Simulation summary

| Formula | Space group | Case | Method | Remark | Result |
|---|---|---|---|---|---|
| CaYAg2Ge2 | P-3m1 | - | PET-OMat-S (machine-learned potential) | without LO-TO splitting | top zone-centre optical mode 193 cm-1 |
| tetragonal Pt4Ta3 | I4/mmm, tetragonal | - | HSE06 | - | electronic density of states near the Fermi level (within about 0.2 eV) 0.329 states/eV per atom |
| cubic TiHf3C4 | Pm-3m, cubic | - | HSE06 | - | ν_VRH 0.183; aggregate compressional wave velocity VP 6.859 km s⁻¹; vt (polycrystal) 4.273 km s⁻¹; ΘD (elastic) 613.4 K |
| TlSe-type GaInTe2 | - | (110) biaxial strain, ε = -2% | PBEsol | - | average volume per atom 27.8 A^3/atom |
| GeSiCSn | Cc | - | PBEsol | - | lowest optical-branch frequency at the BZ center (negative for an imaginary mode) 90.83 cm-1 |
| Sr2La2O2S3 | C2/m | - | DD-r2SCANH+SOC | - | theoretical Eg^dir 4.205 eV |
| monoclinic SrBaC2O6 | Pm, monoclinic | - | r2SCAN | - | formation energy from the elements -2.45 eV atom⁻¹ |
| Ga2AlAs3 | I-4m2 | -1% biaxial strain in the (001) plane | N12 | - | E_strained − E_unstrained 1.867 meV per atom; mean in-plane stress σ∥ (positive = tensile) -1.212 GPa |
| tetragonal AlB3N4 | P-4m2, tetragonal | uniaxial strain ∥ [110]: +1.5% | evGW0@r2SCAN | - | theoretical Eg^dir 5.120 eV |
| tetragonal ZnZr2La | P4/mmm, tetragonal | - | PBEsol | - | electron-phonon resistivity at 300 K 43.5 μΩ·cm |
| tetragonal SnGe3 | P-4m2, tetragonal | under +3.38% shear between [110] and [001] | LDA | - | electronic density of states near the Fermi level (within about 0.2 eV) 0.064 states/eV per atom; E_strained − E_unstrained 4.138 meV per atom; τ_shear 1.545 GPa |
| rhombohedral SrLiP | R-3m, rhombohedral | - | r2SCAN | - | average lattice thermal conductivity at room temperature 5.826 W m-1 K-1; κ_lat ⊥ c at room temperature 6.879 W m-1 K-1; lattice contribution to the c-axis thermal conductivity at room temperature 3.721 W m-1 K-1; average lattice thermal conductivity of the isotopically pure crystal at room temperature 5.867 W m-1 K-1 |
| orthorhombic TiBi2O5 | Cmc21, orthorhombic | - | PET-OMat-S (machine-learned potential) | without LO-TO splitting | top zone-centre optical mode 835 cm-1 |
| orthorhombic Ta4Nb4SiGe3 | Amm2, orthorhombic | - | MACE-MPA-0 (machine-learned potential) | - | formation energy from the elements -0.37 eV atom⁻¹ |
| TiAlC2 | P4/mmm | - | r2SCAN+rVV10 | - | average volume per atom 9.9 A^3/atom |
| rhombohedral BiIn2Se | R-3m, rhombohedral | - | PBEsol | - | formation energy from the elements -0.17 eV atom⁻¹ |
| tetragonal PdNb6Ta | I4/mmm, tetragonal | - | PBEsol | - | bulk modulus K 194 GPa |
| MnFeSi8 | Cmmm | - | PBEsol | without LO-TO splitting | top zone-centre optical mode 446 cm-1 |
| tetragonal ZnRhHf4 | P4/mmm, tetragonal | +3% (001) biaxial strain, out-of-plane dimension fixed | PBEsol | - | electronic density of states near the Fermi level (within about 0.2 eV) 0.624 states/eV per atom; E_strained − E_unstrained 31.01 meV per atom; mean in-plane stress σ∥ (positive = tensile) 8.435 GPa |
| rhombohedral TlCaSeBr | R3m, rhombohedral | - | r2SCAN+rVV10 | - | a-axis length 4.212 angstrom; unit-cell parameter c 24.08 angstrom; crystal density 5.429 g/cc; mean NN distance 2.962 angstrom |
| rhombohedral TiAg3F7 | R3m, rhombohedral | uniaxial strain ∥ [11-20]: -1% | TASK | - | theoretical E_gap 2.78 eV |
| In2Al3As5 | R-3m | - | HISS | - | theoretical E_gap 0.00 eV |
| In3PAs2 | P3m1 | - | LDA | - | average volume per atom 26.9 A^3/atom |
| tetragonal Au3Ta | P4/mmm, tetragonal | - | PBEsol | - | average volume per atom 17.0 A^3/atom |